Computed values

An O atom (bonded to 3 Ga; 3.59 Å from the defect) at an O vacancy holding two H (charge 0; as two H on metals; the missing O was bonded to 2 In and 2 Ga; nearest metals Ga at 2.2 Å, In at 2.3 Å, In at 2.4 Å, Ga at 2.5 Å and In at 3.4 Å) in amorphous In-Ga-Zn oxide (In:Ga:Zn = 2:3:1) was studied in LAK on r2SCAN geometries (remark: such values missed their lab check; a learned potential made the glass), where its quadrupole coupling C_Q of ¹⁷O equals 4.28 MHz.
Within LAK on r2SCAN geometries, an O atom (bonded to 2 Ga and 1 Zn at 1.87 to 1.97 Å) in amorphous Ga-Zn mixed oxide with a molar Ga-to-Zn ratio of 5:1 (no defects, quench #3) (remark: such values missed their lab check; a learned potential made the glass) is found to have a quadrupole coupling C_Q of ¹⁷O of 5.53 MHz.
Within HSE06 on r2SCAN geometries, an O atom (bonded to 1 In and 2 Ga; 2.98 Å from the defect) at interstitial H (charge -1; as H on metal; nearest metals Ga at 1.7 Å, In at 2.1 Å, Zn at 3.5 Å, Ga at 3.6 Å and Ga at 3.8 Å) in amorphous In-Ga-Zn-O (In:Ga:Zn = 1:2:1) (remark: such values missed their lab check; a learned potential made the glass; usually not the lowest form at this charge; includes a lasting rearrangement of the glass) is found to have a quadrupole coupling C_Q of ¹⁷O of 6.18 MHz.
An O atom (bonded to 2 In and 1 Zn; 2.92 Å from the defect) at an O vacancy (charge +2; the missing O was bonded to 4 In; nearest metals In at 2.2 Å, In at 2.4 Å, In at 2.5 Å, In at 2.8 Å and Zn at 3.3 Å) in amorphous In-Ga-Zn-O (In:Ga:Zn = 3:1:1) was studied in LAK on r2SCAN geometries (remark: such values missed their lab check; a learned potential made the glass; includes a lasting rearrangement of the glass), where its quadrupole coupling C_Q of ¹⁷O equals 4.95 MHz.
An O atom (bonded to 1 In, 1 Ga and 1 Zn; 2.58 Å from the defect) at interstitial H (charge -1; as H on metal; nearest metals Ga at 1.8 Å, In at 1.9 Å, Ga at 2.6 Å, In at 2.8 Å and Zn at 3.5 Å) in InGaZnO<sub>4</sub> quenched into the amorphous state at 3 K ps⁻¹ was studied in HSE06 on r2SCAN geometries (remark: such values missed their lab check; a learned potential made the glass; usually not the lowest form at this charge; includes a lasting rearrangement of the glass), where its quadrupole coupling C_Q of ¹⁷O equals 4.84 MHz.
An O atom (bonded to 3 Ga at 1.84 to 1.98 Å) in amorphous In-Ga-Zn-O (In:Ga:Zn = 1:4:1) (no defects, quench #3) was studied in LAK on r2SCAN geometries (remark: such values missed their lab check; a learned potential made the glass), where its quadrupole coupling C_Q of ¹⁷O equals 4.86 MHz.
An O atom (bonded to 3 In and 1 Zn; 3.76 Å from the defect) (the higher in coupling of 2 such) at interstitial H (charge -1; as a hydroxyl; nearest metals Zn at 2.3 Å, Zn at 2.4 Å, Ga at 2.7 Å, Zn at 2.9 Å and Ga at 3.0 Å) in amorphous In-Ga-Zn-O (In:Ga:Zn = 2:1:3) was studied in r2SCAN meta-GGA (remark: such values missed their lab check; a learned potential made the glass; it may ionize in a larger cell; metals trap two of the electrons, and in HSE06 such forms are almost never as stable as charge +1), where its quadrupole coupling C_Q of ¹⁷O equals 2.43 MHz and its field-gradient asymmetry η equals 0.79.
Within HSE06 on r2SCAN geometries, an O atom (bonded to 2 Ga; 3.53 Å from the defect) at an O vacancy holding one H (charge +1; as H on metal; the missing O was bonded to 2 In and 1 Ga; nearest metals Ga at 1.7 Å, In at 2.1 Å, In at 2.3 Å, Ga at 3.4 Å and Ga at 3.5 Å) in amorphous In-Ga mixed oxide with a molar In-to-Ga ratio of 1:2 (remark: such values missed their lab check; a learned potential made the glass; the sign means little, as η is near 1) is found to have a quadrupole coupling C_Q of ¹⁷O of -5.24 MHz.
An O atom (bonded to 2 Ga and 1 Zn; 3.72 Å from the defect) at an O vacancy holding two H (charge 0; as two H on metals; the missing O was bonded to 2 Ga and 1 Zn; nearest metals Ga at 1.7 Å, Ga at 1.9 Å, Zn at 2.0 Å, Zn at 3.0 Å and Ga at 3.1 Å) in amorphous Ga-Zn mixed oxide with a molar Ga-to-Zn ratio of 2:1 was studied in HSE06 on r2SCAN geometries (remark: such values missed their lab check; a learned potential made the glass), where its quadrupole coupling C_Q of ¹⁷O equals 5.94 MHz.
Within HSE06 on r2SCAN geometries, an O atom (bonded to 3 In and 1 Zn; 3.81 Å from the defect) at two interstitial H from a split H2 (charge 0; as one H on metal and a hydroxyl; the metals nearest to either H are Zn at 1.7 Å, Zn at 2.0 Å, In at 2.5 Å, In at 2.6 Å and In at 2.6 Å) in amorphous In-Ga-Zn oxide (In:Ga:Zn = 5:1:3) (remark: such values missed their lab check; a learned potential made the glass) is found to have a quadrupole coupling C_Q of ¹⁷O of -2.51 MHz.
Within HSE06 on r2SCAN geometries, an O atom (bonded to 1 Ga and 2 Zn; 3.93 Å from the defect) at interstitial H (charge +1; as a hydroxyl; nearest metals Zn at 2.4 Å, Zn at 2.5 Å, Zn at 2.6 Å, Zn at 2.6 Å and Ga at 2.8 Å) in amorphous Ga-Zn mixed oxide with a molar Ga-to-Zn ratio of 1:5 (remark: such values missed their lab check; a learned potential made the glass) is found to have a quadrupole coupling C_Q of ¹⁷O of -4.13 MHz.
An O atom (bonded to 2 In and 1 Ga; 1.61 Å from the defect) at interstitial H (charge +1; as a hydroxyl; nearest metals In at 2.6 Å, Zn at 2.7 Å, In at 2.7 Å, Ga at 2.7 Å and In at 3.0 Å) in amorphous In-Ga-Zn oxide (In:Ga:Zn = 2:1:2) was studied in HSE06 on r2SCAN geometries (remark: such values missed their lab check; a learned potential made the glass), where its quadrupole coupling C_Q of ¹⁷O equals 3.75 MHz.
An O atom (bonded to 1 Ga and 2 Zn at 1.79 to 2.01 Å) in amorphous Ga-Zn oxide (Ga:Zn = 1:1) (defect-free, quenched sample 6) was studied in r2SCAN with semicore states (remark: such values missed their lab check; a learned potential made the glass; the sign means little, as η is near 1), where its quadrupole coupling C_Q of ¹⁷O equals 4.64 MHz.
Within HSE06 on r2SCAN geometries, an O atom (bonded to 2 In and 1 Ga; 3.00 Å from the defect) at an O vacancy holding one H (charge -1; as H on metal; the missing O was bonded to 2 In and 1 Ga; nearest metals In at 1.9 Å, In at 2.1 Å, Ga at 2.4 Å, Ga at 3.3 Å and Ga at 3.4 Å) in amorphous In-Ga-Zn-O (In:Ga:Zn = 3:2:1) (remark: such values missed their lab check; a learned potential made the glass; it may ionize in a larger cell; metals trap two of the electrons, and in HSE06 such forms are almost never as stable as charge +1) is found to have a quadrupole coupling C_Q of ¹⁷O of 5.46 MHz.
Within r2SCAN with semicore states, an O atom (bonded to 1 In and 2 Ga at 1.84 to 2.26 Å) in amorphous In-Ga oxide (In:Ga = 1:5) (defect-free, quenched sample 3) (remark: such values missed their lab check; a learned potential made the glass) is found to have a quadrupole coupling C_Q of ¹⁷O of 6.12 MHz.
Within r2SCAN with semicore states, an O atom (bonded to 4 Zn at 1.88 to 2.03 Å) in amorphous In-Zn mixed oxide with a molar In-to-Zn ratio of 1:5 (no defects, quench #4) (remark: such values missed their lab check; a learned potential made the glass) is found to have a quadrupole coupling C_Q of ¹⁷O of -1.51 MHz.